DFT results

(001)-oriented MnP-type iridium monosilicide surface (space group Pnma), 6.3 Å thin film / DFT-LDA (remark: doubtful: it includes the strain energy of another functional's geometry) / surface energy: 2.73 J/m²
Ni (space group Fm-3m), (110) surface, 18.4 Å film / r2SCAN meta-GGA (remark: doubtful: it includes the strain energy of another functional's geometry) / surface energy: 2.56 J/m² [expt.: Ni (Fm-3m): mean surface energy = 2.385 J/m² (high temperature, printed temperature unit doubtful)]
Ge4Si3C (space group P3m1), (11-20) surface, 3.7 Å film / r2SCAN meta-GGA / surface energy: 0.62 J/m²
zinc-blende AlP (space group F-43m), (110) surface, 11.7 Å film / DFT (PBE) / surface energy: 0.89 J/m²
Tl2ClBr (space group R-3m), (11-20) surface, 6.8 Å film / vdW-DF-C09 / surface energy: 0.35 J/m²
(010)-oriented monoclinic hafnium dioxide surface (space group P2_1/c), 7.8 Å thin film / SevenNet-l3i5+D3(BJ) (machine-learned potential) / surface energy: 2.63 J/m²
(001)-oriented C54 titanium digermanide surface, 10.9 Å thin film / PET-OMat-S (machine-learned potential) / surface energy: 1.33 J/m²
naquite (iron monosilicide), (001) face, 4.5 Å thin film / DFT (PBE) (remark: doubtful) / surface energy: 2.00 J/m²
(100)-oriented orthorhombic WTa surface (space group Cmmm), 4.9 Å thin film / EAM (force field) / surface energy: 2.65 J/m²
GeO2 (space group Pa-3), (001) surface, 4.8 Å film / MACE-MPA-0 (machine-learned potential) / surface energy: 0.97 J/m²
(010)-oriented orthorhombic Ta3Hf surface (space group Cmmm), 4.7 Å thin film / DFT-LDA (remark: doubtful: it includes the strain energy of another functional's geometry) / surface energy: 2.38 J/m²
(100)-oriented tetragonal LiBGeO4 surface (space group I-4), 9.0 Å thin film / r2SCAN meta-GGA / surface energy: 1.70 J/m²
(11-20)-oriented trigonal ordered Mg0.5Cd0.5S0.5Se0.5 surface (space group P3m1), 8.3 Å thin film / r2SCAN meta-GGA / surface energy: 0.46 J/m²
(010)-oriented orthorhombic Zn2MgO3 surface (space group Imm2), 14.5 Å thin film / DFT (PBEsol) / surface energy: 1.07 J/m²
Cd2PI (space group P3m1), (11-20) surface, 4.3 Å film / DFT (PBEsol) / surface energy: 0.22 J/m²
(001)-oriented rock-salt lead sulphide surface, 17.7 Å thin film / DFT (PBEsol) / surface energy: 0.23 J/m²
(11-20)-oriented hexagonal NbKS2 surface (space group P6_3/mmc), 6.8 Å thin film / MACE-MPA-0 (machine-learned potential) / surface energy: 0.72 J/m²
rhombohedral NaYF4 (sodium yttrium fluoride) (space group R-3m), (11-20) face, 3.9 Å thin film / DFT (PBE) / surface energy: 0.32 J/m²
(010)-oriented monoclinic Nb2Se3 surface (space group P2_1/m), 5.2 Å thin film / r2SCAN meta-GGA (remark: doubtful: it includes the strain energy of another functional's geometry) / surface energy: 0.71 J/m²
Ir2P (space group Fm-3m), (111) surface, 12.9 Å film / RPBE (remark: doubtful: it includes the strain energy of another functional's geometry) / surface energy: 1.94 J/m²
(100)-oriented tetragonal ordered PbS0.4Se0.4Te0.2 surface (space group I4mm), 8.6 Å thin film / DFT (PBEsol) / surface energy: 0.29 J/m²
(100)-oriented orthorhombic ordered Mg0.2Hg0.6Zn0.2Te surface (space group Imm2), 6.8 Å thin film / DFT (PBEsol) / surface energy: 0.25 J/m²
(001)-oriented MoPt2-type Ni2V surface, 7.5 Å thin film / PW91 (remark: doubtful: it includes the strain energy of another functional's geometry) / surface energy: 2.63 J/m²
WReB (space group Fmmm), (110) surface, 6.1 Å film / SevenNet-0 (machine-learned potential) / surface energy: 2.71 J/m²